[SCAN] Co4P4Se3S [R3], fixed Rh4P4Se3S cell: directionally averaged hole effective mass (harmonic mean) = 0.429 m0
[rev-vdW-DF2] Sr2Pb4O4BrCl3 [P1], biaxial ε_∥ = -3%, (001) plane: directionally averaged hole effective mass (harmonic mean) = 2.339 m0, ΔE vs. the undeformed cell = 7.902 meV atom⁻¹, direction-averaged in-plane stress σ_ip (positive for tension) = -1.669 GPa
[r2SCAN meta-GGA] InGa3Al4As8 [C2]: directionally averaged hole effective mass (harmonic mean) = 0.193 m0
[r²SCAN+rVV10] MgCd2Cl6 [C2/m]: directionally averaged hole effective mass (harmonic mean) = 1.656 m0
[WC] rock-salt RbF, +1% [001] uniaxial strain (remark: doubtful): directionally averaged hole effective mass (harmonic mean) = 2.728 m0
[r²SCAN+D3(BJ)] p-chloranil (C6Cl4O2) (remark: doubtful): directionally averaged hole effective mass (harmonic mean) = 2.663 m0
[r²SCAN+rVV10] C12H12N2Te2 [P-1], at p = 8 GPa: directionally averaged hole effective mass (harmonic mean) = 0.722 m0
[GGA-PBEsol] Lu3Cu3SeS5 [P31m], +1.5% shear strain between [1-100] and [11-20]: directionally averaged hole effective mass (harmonic mean) = 0.388 m0, ΔE vs. the undeformed cell = 0.620 meV atom⁻¹, shearing stress (τ) = 0.690 GPa
[r²SCAN+D3(BJ)] C5H5NO3S [P21/c], at 2 GPa (remark: doubtful): directionally averaged hole effective mass (harmonic mean) = 7.757 m0
[DFT-LDA] ordered Si0.5Ge0.5 [P3m1]: directionally averaged hole effective mass (harmonic mean) = 0.184 m0
[r2SCAN meta-GGA] YTaO4 [P-4m2], at p = 5 GPa: directionally averaged hole effective mass (harmonic mean) = 1.366 m0
[DFT-LDA] Ge2N2O [Imm2], under biaxial strain of +2% in the (100) plane, other dimensions fixed: directionally averaged hole effective mass (harmonic mean) = 1.379 m0, ΔE vs. the undeformed cell = 6.455 meV atom⁻¹, direction-averaged in-plane stress σ_ip (positive for tension) = 3.877 GPa
[AK13] CaHfN2O8 [P-3] (remark: doubtful): directionally averaged hole effective mass (harmonic mean) = 2.034 m0
[r2SCAN meta-GGA] KAg3CdC6N6 [P312], biaxial ε_∥ = +0.5%, (0001) plane: directionally averaged hole effective mass (harmonic mean) = 0.914 m0, ΔE vs. the undeformed cell = -0.070 meV atom⁻¹, direction-averaged in-plane stress σ_ip (positive for tension) = 0.076 GPa
[DFT-LDA] Bi6O8S [R-3]: directionally averaged hole effective mass (harmonic mean) = 1.702 m0
[r2SCAN meta-GGA] ordered Hf0.5Zr0.5O2 [P4/nmm] (remark: doubtful): directionally averaged hole effective mass (harmonic mean) = 0.712 m0
[r²SCAN+D3(BJ)] ordered BCl1.5I1.5 [P-6] (remark: doubtful): directionally averaged hole effective mass (harmonic mean) = 1.819 m0
[optPBE-vdW] AsS2 [C2/m]: directionally averaged hole effective mass (harmonic mean) = 0.448 m0
[rev-vdW-DF2] cyclododecasulfur (S) (remark: doubtful): directionally averaged hole effective mass (harmonic mean) = 1.636 m0
[GFN1-xTB (tight binding)] GaB7N8 [Imm2]: directionally averaged hole effective mass (harmonic mean) = 1.811 m0
[DFT-LDA] Rb2Pt3S4 [Fmmm], -1% biaxial strain in the (001) plane: directionally averaged hole effective mass (harmonic mean) = 0.813 m0, ΔE vs. the undeformed cell = 1.494 meV atom⁻¹, direction-averaged in-plane stress σ_ip (positive for tension) = -1.025 GPa
[GGA-PBEsol] Rb2PbGe2Te4 [C2/m] (remark: doubtful): directionally averaged hole effective mass (harmonic mean) = 0.545 m0
[MN15-L] Se2S [P21], at p = 8 GPa (remark: doubtful): directionally averaged hole effective mass (harmonic mean) = 0.359 m0
[PBEsol+D3(BJ)] C3H8ClNO4 [P21/c] (remark: doubtful): directionally averaged hole effective mass (harmonic mean) = 6.237 m0
[DFT-LDA] Pb2Mg3S4Se [R3m] (remark: doubtful): directionally averaged hole effective mass (harmonic mean) = 2.130 m0
[mTASK] PbNb2O2F8 [P-1]: directionally averaged hole effective mass (harmonic mean) = 1.598 m0
[MS2] CdPb3SSe3 [Imm2], ordered, space group Imm2, 50% unlike pairs: directionally averaged hole effective mass (harmonic mean) = 0.138 m0
[r2SCAN meta-GGA] BaCa4Te3Se2 [Cm], biaxial ε_∥ = -1.2%, (010) plane: directionally averaged hole effective mass (harmonic mean) = 0.403 m0, ΔE vs. the undeformed cell = 2.384 meV atom⁻¹, direction-averaged in-plane stress σ_ip (positive for tension) = -1.009 GPa
[GGA-PBEsol] ordered Mg0.875Zn0.125O [R-3m]: directionally averaged hole effective mass (harmonic mean) = 1.518 m0
[r2SCAN meta-GGA] CaBi2S4 [I422]: directionally averaged hole effective mass (harmonic mean) = 0.754 m0
[LDA+SOC] ordered AlSe0.5S0.5, 2D sheet, fixed Ga2SeS cell: directionally averaged hole effective mass (harmonic mean) = 2.442 m0
[GGA-PBEsol] ZnY2GeN4 [I-42m]: directionally averaged hole effective mass (harmonic mean) = 1.492 m0, G_H = 29.21 GPa, VRH-averaged elastic modulus E = 81.38 GPa, single-crystal elastic constant C11 = 157.6 GPa, single-crystal elastic constant C12 = 112.2 GPa